Computed values

At the HSE06 level, InSbO4 (I41md) shows a calculated least direct gap of 1.93 eV. According to r2SCAN, orthorhombic intermetallic MoAl6 (#63) has a calculated band gap of 0.00 eV. At the r2SCAN level, the (100) surface of YAuPb (F-43m) shows a work function of 3.63 eV. At the PBE level, the dimer with O bridging H2N–Si (left) and Si(O)–H (right) shows a strain and crowding energy of 0.63 eV per dimer. At the vdW-DF3-opt2 level, the (11-2) surface plane of monoclinic TlBiCl6 (thallium bismuth chloride) (#5) shows a surface energy of 0.22 J/m2. According to Quantum ESPRESSO (PBE), a 14 µm thick 3C-C layer with a doping concentration of 2 × 10¹⁵ cm⁻³ (remark: an upper limit) has a log10 of the tunnelling current at breakdown of -20 A/cm². At the r²SCAN+rVV10 level, the (100) surface of LiMgPdSb (F-43m) shows a work function of 4.00 eV. According to r2SCAN, cubic intermetallic LaPt3(221) surface (#221) has a work function of 3.89 eV. At the r2SCAN level, LiBe2AlO4 (R-3m) shows a density of 3.22 g/cm³, an energy above competing phases of 35 meV/atom and a cohesive energy of 5.95 eV/atom. At the r²SCAN+rVV10 level, HgU2O7 (C2/m) shows a formation energy of -2.67 eV/atom. According to r²SCAN+rVV10, the (10-14) surface of CaZrO3 (R-3) has a surface energy of 1.24 J/m2. At the r²SCAN+rVV10 level, monoclinic CrIBr2 (#12) (remark: the magnetic order is undecided) shows a largest atomic moment of 2.88 μB, a magnetisation of 0.30 T and a lead of parallel spins over the best other order of 0.0 meV per magnetic atom. According to VASP (PBE+U), the sodium–oxygen defect pair in the Al6Ga30N36 lattice has a level above the valence edge of 1.285 eV, a DLTS peak temperature of 633 K, a luminescence energy of 1.88 eV and a radiative electron capture coefficient of 0.125 10⁻¹³ cm³/s. At the HSE06 level, tetragonal RaCuN (radium copper nitride) (#123) shows a calculated band gap of 0.00 eV. According to r²SCAN+rVV10, trigonal PbCu2GeS4 (#152) has a net magnetic moment of 0.00 μB/atom. According to r²SCAN+rVV10, trigonal Cd2SnF6 (cadmium tin fluoride) (#162) has a formation energy of -2.39 eV/atom.